Calculated properties

cubic SiCl4 (space group I-43m), P = 2 GPa by r2SCAN+D3(BJ) -> effective mass of electrons 0.89 m₀